HSE06-D3(BJ)//r2SCAN+rVV10 with a ωB97M-V cluster correction gives the etch step (*Si)3Si• + HCl(g) → (*Si)3SiCl + H(g) (the dangling bond taking Cl from HCl) on Si(111) with every top Si atom bearing a single F (surface unit cell of 1.15 nm²) (remark: not checked against measurements) an adsorption energy before reaction (negative if bound) of -0.25 eV, a reaction energy (from the separated reactants to the separated products) of 0.31 eV, a reaction energy (from the separated reactants to the adsorbed products, before desorption) of 0.34 eV and a desorption energy of the gaseous product of -0.03 eV. HSE06-D3(BJ)//r2SCAN+rVV10 with a CCSD(T) cluster correction gives the etch step (*O)2SiF2 + HCl(g) → (*O)SiClF2 + *OH (HCl breaking the Si-O back bond) on α-quartz SiO2(0001) surface with 9.7 F atoms/nm² (1.44 nm² supercell) (remark: not checked against measurements) an adsorption energy before reaction (negative if bound) of -0.19 eV and a reaction energy (from the separated reactants to the product) of 0.70 eV. rev-vdW-DF2//r2SCAN+rVV10 gives the reaction Si2H6(g) → SiH3* + SiH3* (dissociative adsorption; SiH3 goes to the Ge atom and SiH3 to the Si atom) at the two atoms of one dimer (bare Ge and bare Si) on otherwise H-passivated Ge(001)-2×1 surface (surface cell area 2.56 nm²) (remark: not checked against measurements) an adsorption energy before reaction (negative if bound) of -0.48 eV and a reaction energy (from the separated reactants to the product) of -2.02 eV.